DFT results

Calculations on an unsupported Ø 0.87 nm nanowire with [010] axial orientation, made of PdSi (space group Pnma) (longitudinal transport at 300 K, one 14-atom Pd7Si7 unit per period) with r²SCAN (remark: not checked against measurements) yield a ballistic conductance of 3.78 G₀, a ballistic conductance per cross-sectional area of 0.488 ×10¹⁵ S/m², a ratio to the bulk's ballistic conductance per area of 0.993 and a ratio to the bulk's conductivity (at the same constant relaxation time) of 0.538. Calculations on an unsupported Ø 1.25 nm nanowire with [0001] axial orientation, made of Pd2Al3 (space group P-3m1) (longitudinal transport at 300 K, one 40-atom Al24Pd16 unit per period) with PBEsol + non-self-consistent spin-orbit coupling on rescaled r²SCAN geometries (remark: not checked against measurements) yield a ballistic conductance of 7.88 G₀, a ballistic conductance per cross-sectional area of 0.498 ×10¹⁵ S/m², a ratio to the bulk's ballistic conductance per area of 1.11 and a ratio to the bulk's conductivity (at the same constant relaxation time) of 0.749. Calculations on a free-standing 0.82 nm diameter [001] nanowire of HfSi2 (space group Cmcm) (12 atoms per repeat, as Hf4Si8, 300 K, current along the wire) with RPBE on rescaled r²SCAN geometries (remark: not checked against measurements; functionals differ widely on its moments; another spin state competes) yield a ballistic conductance of 3.07 G₀, a ballistic conductance per cross-sectional area of 0.437 ×10¹⁵ S/m², a ratio to the bulk's ballistic conductance per area of 1.02, a ratio to the bulk's conductivity (at the same constant relaxation time) of 0.545 and a share of the ballistic conductance in the majority spin channel of 66 %. Calculations on a free-standing 1.35 nm diameter [110] nanowire of CoSi (space group P213) (84 atoms per repeat, as Co42Si42, 300 K, current along the wire) with RPBE on rescaled r²SCAN geometries (remark: not checked against measurements) yield a ballistic conductance (Fermi level shifted by -0.2 eV) of 2.14 G₀, a ballistic conductance (Fermi level shifted by -0.1 eV) of 1.95 G₀, a ballistic conductance (Fermi level shifted by +0.1 eV) of 2.16 G₀ and a ballistic conductance (Fermi level shifted by +0.2 eV) of 2.00 G₀.